Simulation summary

Al<sub>0.75</sub>Sc<sub>0.25</sub>N:La (16.7 cat%), layered hexagonal structure with the layers fixed flat, fully relaxed, single Al<sub>28</sub>Sc<sub>12</sub>La<sub>8</sub>N<sub>48</sub> SQS
functional: HSE06 on r2SCAN+rVV10 geometries
remark: not checked against measurements
valence band edge relative to the wurtzite VBM, with levels aligned at the anions: 0.50 eV
conduction band minimum relative to that of the wurtzite phase, anion-aligned: -0.45 eV

zincblende AlN with 50% Sc cation substitution, fully relaxed, single Al<sub>24</sub>Sc<sub>24</sub>N<sub>48</sub> SQS
functional: HSE06 on r2SCAN+rVV10 geometries
remark: not checked against measurements
valence band edge relative to the wurtzite VBM, with levels aligned at the anions: -0.15 eV
conduction band minimum relative to that of the wurtzite phase, anion-aligned: -0.64 eV

rock salt Zn0.67Mg0.33O with Sn on 2.08% of the cation sites and compensating vacancies on 2.08% of the cation sites, stress-free, one quasi-random Zn30Mg16SnO48 cell
functional: HSE06 on r2SCAN+rVV10 geometries
remark: not checked against measurements
valence band edge relative to the wurtzite VBM, with levels aligned at the anions: 0.08 eV
conduction band minimum relative to that of the wurtzite phase, anion-aligned: 0.66 eV

zirconium-doped, cation-deficient AlN, hexagonal BN-like polymorph with planarity enforced, 12.5% dopant and 4.17% compensating vacancies on cation sites, fully relaxed, single Al<sub>40</sub>Zr<sub>6</sub>N<sub>48</sub> SQS
functional: HSE06 on r2SCAN+rVV10 geometries
remark: not checked against measurements
valence band edge relative to the wurtzite VBM, with levels aligned at the anions: 0.35 eV
conduction band minimum relative to that of the wurtzite phase, anion-aligned: 0.05 eV

zinc blende ZnO with Na on 25% of the cation sites and Ga on 25% of the cation sites, stress-free, one quasi-random Zn24Na12Ga12O48 cell
functional: HSE06 on r2SCAN+rVV10 geometries
remark: not checked against measurements
valence band edge relative to the wurtzite VBM, with levels aligned at the anions: -0.09 eV
conduction band minimum relative to that of the wurtzite phase, anion-aligned: -0.02 eV

zincblende AlN with 33.3% Sc cation substitution, fully relaxed, single Al<sub>32</sub>Sc<sub>16</sub>N<sub>48</sub> SQS
functional: HSE06 on r2SCAN+rVV10 geometries
remark: not checked against measurements
valence band edge relative to the wurtzite VBM, with levels aligned at the anions: -0.19 eV
conduction band minimum relative to that of the wurtzite phase, anion-aligned: -0.51 eV

layered hexagonal AlN (layers constrained to be planar) with 16.7% of all cations replaced by B, exclusively in alternate basal planes, Al<sub>40</sub>B<sub>8</sub>N<sub>48</sub> periodic cell, no epitaxial constraint, relaxed lattice
functional: HSE06 on r2SCAN+rVV10 geometries
remark: not checked against measurements
valence band edge relative to the wurtzite VBM, with levels aligned at the anions: 0.32 eV
conduction band minimum relative to that of the wurtzite phase, anion-aligned: -0.26 eV

layered h-GaN (constrained flat) doped with 8.33 cat.% Mg and with O on 8.33% of the anion sites, fully relaxed, single Ga<sub>44</sub>Mg<sub>4</sub>N<sub>44</sub>O<sub>4</sub> SQS
functional: HSE06 on r2SCAN+rVV10 geometries
remark: not checked against measurements
valence band edge relative to the wurtzite VBM, with levels aligned at the anions: 0.49 eV
conduction band minimum relative to that of the wurtzite phase, anion-aligned: 0.06 eV

rock-salt AlN doped with 4.17 at.% Cr (cation basis), fully relaxed, single Al<sub>46</sub>Cr<sub>2</sub>N<sub>48</sub> SQS
functional: HSE06 on r2SCAN+rVV10 geometries
remark: not checked against measurements
valence band edge relative to the wurtzite VBM, with levels aligned at the anions: -0.82 eV
conduction band minimum relative to that of the wurtzite phase, anion-aligned: 1.41 eV

zinc blende Al0.83Sc0.17N with Y on 12.5% of the cation sites, stress-free, one quasi-random Al34Sc8Y6N48 cell
functional: HSE06 on r2SCAN+rVV10 geometries
remark: not checked against measurements
valence band edge relative to the wurtzite VBM, with levels aligned at the anions: -0.04 eV
conduction band minimum relative to that of the wurtzite phase, anion-aligned: -0.56 eV

Ga<sub>0.75</sub>Sc<sub>0.25</sub>N:Gd (8.33 cat%), layered hexagonal structure with the layers fixed flat, fully relaxed, single Ga<sub>32</sub>Sc<sub>12</sub>Gd<sub>4</sub>N<sub>48</sub> SQS
functional: HSE06 on r2SCAN+rVV10 geometries
remark: not checked against measurements; 4f levels left out
valence band edge relative to the wurtzite VBM, with levels aligned at the anions: 0.82 eV
conduction band minimum relative to that of the wurtzite phase, anion-aligned: -0.14 eV

B3-type GaN with cation-site occupancies of 16.7% Ca and 16.7% Ge, fully relaxed, single Ga<sub>32</sub>Ca<sub>8</sub>Ge<sub>8</sub>N<sub>48</sub> SQS
functional: HSE06 on r2SCAN+rVV10 geometries
remark: not checked against measurements
valence band edge relative to the wurtzite VBM, with levels aligned at the anions: -0.13 eV
conduction band minimum relative to that of the wurtzite phase, anion-aligned: -0.04 eV

zinc blende Al<sub>0.67</sub>Sc<sub>0.33</sub>N doped with Ge on 6.25% of cation sites, charge-compensated by cation vacancies on 2.08% of cation sites, fully relaxed, single Al<sub>28</sub>Sc<sub>16</sub>Ge<sub>3</sub>N<sub>48</sub> SQS
functional: HSE06 on r2SCAN+rVV10 geometries
remark: not checked against measurements
valence band edge relative to the wurtzite VBM, with levels aligned at the anions: 0.22 eV
conduction band minimum relative to that of the wurtzite phase, anion-aligned: -0.62 eV

rock salt GaN with Zn on 4.17% of the cation sites and Zr on 4.17% of the cation sites, stress-free, one quasi-random Ga44Zn2Zr2N48 cell
functional: HSE06 on r2SCAN+rVV10 geometries
remark: not checked against measurements
valence band edge relative to the wurtzite VBM, with levels aligned at the anions: 0.21 eV
conduction band minimum relative to that of the wurtzite phase, anion-aligned: -1.08 eV

Al<sub>0.75</sub>Sc<sub>0.25</sub>N:La (12.5 cat%), layered hexagonal structure with the layers fixed flat, fully relaxed, single Al<sub>30</sub>Sc<sub>12</sub>La<sub>6</sub>N<sub>48</sub> SQS
functional: HSE06 on r2SCAN+rVV10 geometries
remark: not checked against measurements
valence band edge relative to the wurtzite VBM, with levels aligned at the anions: 0.44 eV
conduction band minimum relative to that of the wurtzite phase, anion-aligned: -0.43 eV

layered hexagonal (held flat) Al0.75Sc0.25N with Be on 6.25% of the cation sites and compensating vacancies on 2.08% of the N sites, stress-free, one quasi-random Al33Sc12Be3N47 cell
functional: HSE06 on r2SCAN+rVV10 geometries
remark: not checked against measurements
valence band edge relative to the wurtzite VBM, with levels aligned at the anions: 1.18 eV
conduction band minimum relative to that of the wurtzite phase, anion-aligned: -0.05 eV

germanium-doped, cation-deficient GaN, hexagonal BN-like polymorph with planarity enforced, 6.25% dopant and 2.08% compensating vacancies on cation sites, fully relaxed, single Ga<sub>44</sub>Ge<sub>3</sub>N<sub>48</sub> SQS
functional: HSE06 on r2SCAN+rVV10 geometries
remark: not checked against measurements
valence band edge relative to the wurtzite VBM, with levels aligned at the anions: -0.48 eV
conduction band minimum relative to that of the wurtzite phase, anion-aligned: -0.05 eV

zirconium-doped, cation-deficient AlN, hexagonal BN-like polymorph with planarity enforced, 18.8% dopant and 6.25% compensating vacancies on cation sites, fully relaxed, single Al<sub>36</sub>Zr<sub>9</sub>N<sub>48</sub> SQS
functional: HSE06 on r2SCAN+rVV10 geometries
remark: not checked against measurements
valence band edge relative to the wurtzite VBM, with levels aligned at the anions: 0.31 eV
conduction band minimum relative to that of the wurtzite phase, anion-aligned: -0.39 eV

zincblende GaN with 20.8% Sc cation substitution, fully relaxed, single Ga<sub>38</sub>Sc<sub>10</sub>N<sub>48</sub> SQS
functional: HSE06 on r2SCAN+rVV10 geometries
remark: not checked against measurements
valence band edge relative to the wurtzite VBM, with levels aligned at the anions: -0.11 eV
conduction band minimum relative to that of the wurtzite phase, anion-aligned: -0.18 eV

Mg-Ta co-doped h-BN-like AlN (25% Mg, 12.5% Ta of cation sites), constrained to be planar, fully relaxed, single Al<sub>30</sub>Mg<sub>12</sub>Ta<sub>6</sub>N<sub>48</sub> SQS
functional: HSE06 on r2SCAN+rVV10 geometries
remark: not checked against measurements
valence band edge relative to the wurtzite VBM, with levels aligned at the anions: 0.10 eV
conduction band minimum relative to that of the wurtzite phase, anion-aligned: -0.67 eV

AlN:Yb (33.3 cat%), layered hexagonal structure with the layers fixed flat, fully relaxed, single Al<sub>32</sub>Yb<sub>16</sub>N<sub>48</sub> SQS
functional: HSE06 on r2SCAN+rVV10 geometries
remark: not checked against measurements; 4f levels left out
valence band edge relative to the wurtzite VBM, with levels aligned at the anions: 1.20 eV
conduction band minimum relative to that of the wurtzite phase, anion-aligned: -0.35 eV

vacancy-compensated Hf-doped rocksalt GaN (Hf on 6.25% and vacancies on 2.08% of all cation sites), fully relaxed, single Ga<sub>44</sub>Hf<sub>3</sub>N<sub>48</sub> SQS
functional: HSE06 on r2SCAN+rVV10 geometries
remark: not checked against measurements
valence band edge relative to the wurtzite VBM, with levels aligned at the anions: -0.72 eV
conduction band minimum relative to that of the wurtzite phase, anion-aligned: -1.01 eV

layered hexagonal (held flat) AlN with Mg on 16.7% of the cation sites and V on 8.33% of the cation sites, stress-free, one quasi-random Al36Mg8V4N48 cell
functional: HSE06 on r2SCAN+rVV10 geometries
remark: not checked against measurements
valence band edge relative to the wurtzite VBM, with levels aligned at the anions: 0.59 eV
conduction band minimum relative to that of the wurtzite phase, anion-aligned: -0.50 eV

layered hexagonal (held flat) ZnO with Cd on 25% of the cation sites, stress-free, one quasi-random Zn36Cd12O48 cell
functional: HSE06 on r2SCAN+rVV10 geometries
remark: not checked against measurements
valence band edge relative to the wurtzite VBM, with levels aligned at the anions: -0.06 eV
conduction band minimum relative to that of the wurtzite phase, anion-aligned: 0.03 eV

Be-doped Al<sub>0.75</sub>Sc<sub>0.25</sub>N in the planar-constrained layered hexagonal phase (18.8% cation substitution, compensating vacancies at 6.25% of N sites), fully relaxed, single Al<sub>27</sub>Sc<sub>12</sub>Be<sub>9</sub>N<sub>45</sub> SQS
functional: HSE06 on r2SCAN+rVV10 geometries
remark: not checked against measurements
valence band edge relative to the wurtzite VBM, with levels aligned at the anions: 0.72 eV
conduction band minimum relative to that of the wurtzite phase, anion-aligned: 0.28 eV

rock-salt Ga<sub>0.75</sub>Sc<sub>0.25</sub>N doped with 4.17 at.% Lu (cation basis), fully relaxed, single Ga<sub>34</sub>Sc<sub>12</sub>Lu<sub>2</sub>N<sub>48</sub> SQS
functional: HSE06 on r2SCAN+rVV10 geometries
remark: not checked against measurements
valence band edge relative to the wurtzite VBM, with levels aligned at the anions: 0.63 eV
conduction band minimum relative to that of the wurtzite phase, anion-aligned: -0.45 eV

layered hexagonal (held flat) Al0.75Sc0.25N with Ti on 12.5% of the cation sites and compensating vacancies on 4.17% of the cation sites, stress-free, one quasi-random Al28Sc12Ti6N48 cell
functional: HSE06 on r2SCAN+rVV10 geometries
remark: not checked against measurements
valence band edge relative to the wurtzite VBM, with levels aligned at the anions: 0.65 eV
conduction band minimum relative to that of the wurtzite phase, anion-aligned: -0.24 eV

layered hexagonal (held flat) GaN with Mg on 4.17% of the cation sites and Nb on 2.08% of the cation sites, stress-free, one quasi-random Ga45Mg2NbN48 cell
functional: HSE06 on r2SCAN+rVV10 geometries
remark: not checked against measurements
valence band edge relative to the wurtzite VBM, with levels aligned at the anions: 0.52 eV
conduction band minimum relative to that of the wurtzite phase, anion-aligned: 0.00 eV

B3-type AlN with cation-site occupancies of 4.17% Zn and 4.17% Zr, fully relaxed, single Al<sub>44</sub>Zn<sub>2</sub>Zr<sub>2</sub>N<sub>48</sub> SQS
functional: HSE06 on r2SCAN+rVV10 geometries
remark: not checked against measurements
valence band edge relative to the wurtzite VBM, with levels aligned at the anions: 0.63 eV
conduction band minimum relative to that of the wurtzite phase, anion-aligned: -1.03 eV

rock-salt Ga<sub>0.75</sub>Sc<sub>0.25</sub>N doped with 4.17 at.% In (cation basis), fully relaxed, single Ga<sub>34</sub>Sc<sub>12</sub>In<sub>2</sub>N<sub>48</sub> SQS
functional: HSE06 on r2SCAN+rVV10 geometries
remark: not checked against measurements
valence band edge relative to the wurtzite VBM, with levels aligned at the anions: 0.55 eV
conduction band minimum relative to that of the wurtzite phase, anion-aligned: -0.32 eV

Zn-doped Al<sub>0.75</sub>Sc<sub>0.25</sub>N in the planar-constrained layered hexagonal phase (12.5% cation substitution, compensating vacancies at 4.17% of N sites), fully relaxed, single Al<sub>30</sub>Sc<sub>12</sub>Zn<sub>6</sub>N<sub>46</sub> SQS
functional: HSE06 on r2SCAN+rVV10 geometries
remark: not checked against measurements
valence band edge relative to the wurtzite VBM, with levels aligned at the anions: 0.78 eV
conduction band minimum relative to that of the wurtzite phase, anion-aligned: -0.50 eV

rock salt GaN with Mg on 6.25% of the cation sites and compensating vacancies on 2.08% of the N sites, stress-free, one quasi-random Ga45Mg3N47 cell
functional: HSE06 on r2SCAN+rVV10 geometries
remark: not checked against measurements
valence band edge relative to the wurtzite VBM, with levels aligned at the anions: 0.18 eV
conduction band minimum relative to that of the wurtzite phase, anion-aligned: 0.01 eV